{"formula": "atomic O adlayer on Al-terminated NiAl(100)", "case": "1.0 nm² cell", "xc": "RPBE//rev-vdW-DF2", "remark": "not checked against measurements; lies above a mixture of thinner and denser layers in rev-vdW-DF2", "integral formation energy per adsorbate at 4.0 nm⁻², referred to gaseous O2 [eV]": -3.73}
{"formula": "overlayer of I adatoms on the Al/Cu-terminated θ-phase CuAl2(101) surface", "case": "1.41 nm² cell", "xc": "r²SCAN+rVV10//rev-vdW-DF2", "remark": "not checked against measurements; the surface itself rearranges", "integral formation energy per adsorbate at 5.7 nm⁻², referred to gaseous I2 [eV]": -1.81, "integral formation energy per adsorbate at 7.1 nm⁻², referred to gaseous I2 [eV]": -1.59}
{"formula": "atomic fluorine overlayer on the rhodium (100) surface", "case": "1.16 nm² cell", "xc": "optB88-vdW//rev-vdW-DF2", "remark": "a forced packing, past saturation", "integral formation energy per adsorbate at 18.9 nm⁻², referred to gaseous F2 [eV]": -1.93}
{"formula": "adlayer of hfac on Al/Cu-terminated η2-CuAl(001) (axes b < c < a)", "case": "1.48 nm² cell, hfac: hexafluoroacetylacetonate", "xc": "rev-vdW-DF2", "remark": "not checked against measurements; at best metastable in rev-vdW-DF2", "mean energy of formation per adspecies at a surface density of 0.7 nm⁻², relative to H2O, CH4, HF and H2 gases [eV]": 6.69, "mean energy of formation per adspecies at a surface density of 2.0 nm⁻², relative to H2O, CH4, HF and H2 gases [eV]": 7.01}